Calculated properties

Mg4CdSe2Te3 (R3m) | HSE06 | electron band mass 0.20 m_e
C$_{2}$H$_{16}$B$_{9}$N (P2$_{1}$) | r2SCAN+D3(BJ) (remark: doubtful: the cell isn't fully relaxed) | electron band mass 1.81 m_e
C$_{11}$H$_{17}$NSe$_{3}$ (P1) | r2SCAN+D3(BJ) | electron band mass 3.80 m_e
TiPdPb intermetallic (F$\bar{4}$3m) | SCAN+rVV10 | electron band mass 1.01 m_e
Ac$_{2}$HfN$_{2}$S$_{2}$ (I4/mmm), ε_[001] = +1.5%, uniaxial | r2SCAN | electron band mass 0.42 m_e
TiRuAl2 (F-43m) | HSE06 | electron band mass 0.43 m_e
PbSrBiSbO6 (F-43m) | MS-PBEl | electron band mass 0.31 m_e
Sr$_{2}$TeI$_{2}$ (R$\bar{3}$m) | vdW-DF-cx | electron band mass 0.57 m_e
potassium silver manganese chloride (KAgMnCl$_{6}$) (P312) | HISS | electron band mass 4.43 m_e
C8H8N2O2 (C2/c), at 1.5 GPa | rVV10 | electron band mass 1.75 m_e
Si3Ge5O16 (P1), at 1.5 GPa | PBEsol+D3 | electron band mass 0.44 m_e
lead hafnium titanium oxide (Pb$_{2}$HfTiO$_{6}$) (P4/mmm) | rSCAN (remark: doubtful) | electron band mass 0.79 m_e
lutetium aluminum hydride (LuAlH$_{6}$) (R$\bar{3}$m), at 8 GPa | rev-vdW-DF2 (remark: doubtful) | electron band mass 0.31 m_e
SnS2 (R-3m), at 3 GPa | r2SCAN | electron band mass 0.40 m_e
CaLa$_{2}$GeO$_{6}$ (R$\bar{3}$) | r2SCAN | electron band mass 2.02 m_e
Sn3Pb5O8 (I4mm) | PBEsol+D3(BJ) | electron band mass 0.33 m_e